Task: estimate the MEAM (force field) result for Co1 Ni2 (Immm).
Answer: B_0 202 GPa

Q: What does HSE give for the (010) As3 Ga3 In1 P1 surface (P1) (6.0-Å-thick slab)?
A: The electron affinity χ is 4.5 eV.

Q: What does LAK give for neutral rhodium on the palladium site in Pd1 Rh6 Ru1 (P4/mmm) (cell size N_atoms = 32)?
A: The N(E) within ~0.4 eV of E_F is 1.207 states/eV per atom.

Task: estimate the HSE result for antimony substituting for germanium in Ge1 In2 Na2 Se6 (Cc) (1 in every 4 substituted) (remark: doubtful: it includes the strain energy of another functional's geometry).
Answer: substitution energy 1.7 eV